DFT results

HSE06-D3(BJ)//r2SCAN+rVV10 gives the reaction SiH2Cl* → SiHCl* + H* (decomposition of an adsorbed fragment; the group's H moves to a surface Si atom that is three or more bonds from its site, and its Si atom bonds to a surface Si atom that is two bonds from its site) at the two atoms of one dimer (Si-SiH2Cl and Si-Cl) on otherwise clean silicon (001) surface with 2×1 periodicity and a single germanium atom immediately below the reaction site (2.36 nm² cell) (remark: not checked against measurements; a bare dimer is flat rather than buckled in some state) an energy of the products relative to the reactants of -0.60 eV and a reaction energy into the product at the optimal site identified of -0.89 eV.
optB88-vdW//rev-vdW-DF2 predicts that the reaction MeCpH* → (MeCp)* + H* on Si-terminated PtSi(011) (axes b < a < c) (MeCpH: 1-methylcyclopentadiene) (remark: not checked against measurements) has a ΔE_rxn (species adsorbed separately) of 0.22 eV.
r2SCAN+rVV10//rev-vdW-DF2 gives cyclo[C(CHCH2)CHCHCHCH]* → cyclo[C(CHCH)CHCHCHCH]* + H* on Rh(111) (remark: not checked against measurements; the slab's lower magnetic state isn't used) a ΔE_rxn (species adsorbed separately) of -0.07 eV.
RPBE//rev-vdW-DF2 gives C2H6(a) → 2 CH3(a) over Mo(111) (remark: not checked against measurements) a ΔE_rxn (species adsorbed separately) of 0.02 eV.
ωB97M-V//r2SCAN+rVV10 predicts that the reaction O-[C5H10F3Si]* + Ru(EtCp)2 → O-Ru(EtCp)* + [C5H10F3Si]EtCp (Ru(EtCp)2 = bis(ethylcyclopentadienyl)ruthenium) at a full inhibitor layer of (dimethylamino)dimethyl(3,3,3-trifluoropropyl)silane (bound by SiMe2(C2H4CF3)(NMe2) + H* → SiC5H10F3* + C2H7N; 0.7 per nm²) on methylated amorphous SiO2 with 2.8 Si-CH3/nm² and 1.4 OH/nm² (model of SiOCH) (1.45 nm² cell) (remark: not checked against measurements; one patch of a glass that a learned potential made; the slab may have a lower form) has a reaction energy from the separated reactants to the adsorbed products of 2.56 eV and a reaction energy to the fully separated products, referenced to the separated reactants of 3.82 eV.
optB88-vdW//rev-vdW-DF2 gives the reaction Ru(MeCp)* + H* → Ru* + MeCpH* on Ru(0001) (MeCpH: 1-methylcyclopentadiene) (remark: this method puts whole depositions too far uphill) a ΔE_rxn (species adsorbed separately) of 0.76 eV.
optB88-vdW//r2SCAN+rVV10 predicts that the reaction Ru(PhEt)(Et-chd) → RuC8H12(H)* + C8H10* (addition of the surface's N-H to its Et-chd ligand and its Ru, with what it took from the surface in brackets, in which further bonds part too; Ru(PhEt)(Et-chd) = (1-ethyl-1,4-cyclohexadiene)(ethylbenzene)ruthenium) on β-Si3N4(0001) with 6.0 OH and 6.0 NH per nm² (1.50 nm² cell) (remark: not checked against measurements; other bonds change too; the path runs on past a lower product; the slab has a lower form) has a reaction energy from the separated reactants to the adsorbed products of 0.73 eV.
r2SCAN+rVV10 predicts that the etch step (*Ge)(*Si)(*SiF)SiF + F2(g) → (*Ge)(*SiF)SiF2 + *SiF (F2 breaking the Si-Si back bond; Ge in place of one of the site's Si neighbours) on Si(100)-2×1 with the dangling bond of every dimer atom saturated by one F (1.18 nm² cell) (remark: not checked against measurements) has a reaction energy ΔE_r (product relative to isolated reactants) of -7.25 eV.